Simulation summary

r2SCAN+rVV10 predicts that PtWCl6 (Pmmm) has a calculated band gap of 0.3 eV.

DFT (r2SCAN) predicts that Rh(BF4)F2 (P21/c) has a calculated band gap of 1.7 eV.

hybrid DFT (HSE06) predicts that BiCs5H2 (#65) has a calculated band gap of 0.9 eV.

r2SCAN+rVV10 predicts that HgBe3O4 (Pna21) has a calculated band gap of 2.9 eV.

DD-RSH-CAM predicts that AlScB2O6 (#15) has a calculated band gap of 8.5 eV.

r2SCAN+rVV10 gives CuAg2PO4 (#129) a calculated band gap of 0.0 eV.

hybrid DFT (HSE06) gives rhombohedral Al4C3 (#166) a calculated band gap of 2.2 eV. Experimentally, Al4C3 (R-3m) has a band gap of 3.0 eV (approximate value).

hybrid DFT (HSE06) gives Zr2Y2O7 (#2) a calculated band gap of 5.6 eV.

DFT (r2SCAN) gives HgZnO2 (R-3m) a calculated band gap of 1.1 eV.

GW (G0W0@r2SCAN) gives Li2Se2O7 (P-1) a calculated band gap of 7.3 eV.

hybrid DFT (HSE06) gives Cr2O3 (#155) a calculated band gap of 3.8 eV. In experiments on Cr2O3 (eskolaite, R-3c), the band gap is 3.5 eV.

r2SCAN+rVV10 predicts that HfAl2Se5 (#160) has a calculated band gap of 0.0 eV.

HSE06+D3 gives N4S4O3 (#14) a calculated band gap of 2.9 eV.